tetragonal FeMo4W5 (space group P4/mmm)
functional: DFT (PBEsol)
D_calc: 14.95 g cm⁻³
mean nearest-neighbour distance: 2.689 Å
a-axis lattice constant: 3.133 Å
c-axis lattice parameter: 15.38 Å
mean radius of the first coordination shell around the tungsten site: 2.786 Å

trigonal Ga4NP2As (space group P3m1)
functional: PET-OMAD-S (machine-learned potential)
ΔHf: -0.23 eV atom⁻¹